formula; symmetry; case; experiment; method; remark; result
Cs3H6Lu; P2_1/c; -; -; HSE06; -; "theoretical smallest direct band-gap energy Eg,dir 3.88 eV; theoretical band gap including spin-orbit coupling 3.79 eV; crystallographic density Dx 4.02 g cm⁻³; decomposition energy ΔEd (compound minus competing phases) 44 meV per atom"
Al2Cu2S2Se8Si5; C2; -; -; r2SCAN+rVV10; -; E_f -0.6 eV/atom
Ruddlesden–Popper Cl2Cs2I2Sn; -; -; -; r2SCAN+rVV10; -; net spin moment 0.0 μB per atom
β-diindium triselenide; R-3m; -; In2Se3 (hexagonal): formation enthalpy = -343 kJ/mol, or -0.711 eV/atom; r2SCAN+rVV10; -; E_f -0.7 eV/atom
Bi3O16SnTa3W; P-1; -; -; r2SCAN; -; "crystallographic density Dx 8.63 g cm⁻³; decomposition energy ΔEd (compound minus competing phases) 11 meV per atom; cohesion energy 5.97 eV/atom"
Co3Si; Pmmm; -; -; r2SCAN; -; E_f -0.2 eV/atom
ordered InSb0.25As0.25P0.5; C2; -; -; the study of doping limits (r2SCAN+rVV10, against HSE06's band edges); -; "n-type doping limit below the conduction band minimum -0.89 eV; p-type Fermi level limit above Ev -0.44 eV"
WIrAl; F-43m; -; -; r2SCAN; -; net spin moment 0.0 μB per atom
Ba2O6PbTi; Cm; -; -; r2SCAN; no self-trapped carrier was found; self-trapping energy EST for electrons 0.00 eV
GeS2; I-42d; -; GeS2 (phase not stated): band gap = 3.4 eV; HSE06; -; "theoretical smallest direct band-gap energy Eg,dir 3.78 eV; theoretical band gap including spin-orbit coupling 3.75 eV"
diphosphorus triselenide (P2Se3); P2_1/c; -; -; HSE06+D3; -; net spin moment 0.0 μB per atom
ordered Cd0.125Zn0.875P2; C2; -; -; HSE06; -; theoretical energy band gap 2.0 eV
CsSc3Te5; C2/m; -; -; r2SCAN+rVV10; -; compression modulus 33 GPa
Ba2TmCu3O6; P4/mmm; -; -; r2SCAN; -; volume per atom 15 Å3/atom
F2Ga6O10Sn; C2/m; -; -; rev-vdW-DF2; -; theoretical energy band gap 2.1 eV
AsW4; P4/nmm; -; -; r2SCAN; -; compression modulus 104 GPa
B3CaHN4; P2_1/c; -; -; r2SCAN; -; net spin moment 0.0 μB per atom
LuAgHg2; Fm-3m; -; -; r2SCAN; -; "crystallographic density Dx 13.49 g cm⁻³; cohesion energy 2.33 eV/atom; N(EF) 0.423 per eV per atom"
Hf7NiO16; P1; spin-paired calculation; -; r2SCAN; -; E_f -3.4 eV/atom
AlCr3O6; R-3; -; -; r2SCAN; -; compression modulus 218 GPa
titania(B); C2/m; -; density = 3.73 g/cm³ (TiO2(B), monoclinic); r2SCAN+U; -; "crystallographic density Dx 3.70 g cm⁻³; decomposition energy ΔEd (compound minus competing phases) 7 meV per atom"
GeN32Sc35; P4mm; -; -; r2SCAN; -; "crystallographic density Dx 4.26 g cm⁻³; decomposition energy ΔEd (compound minus competing phases) 40 meV per atom; cohesion energy 6.44 eV/atom; N(EF) 0.14 per eV per atom"
ordered Mg0.5Zn4.5InTe6; R3m; -; -; r2SCAN; -; E_f -0.6 eV/atom
CaLa5N21OSi12; P1; -; -; r2SCAN+U, at the ground state's structure; -; estimated energy of the trivalent cerium 5d state below the bottom of the conduction band 0.53 eV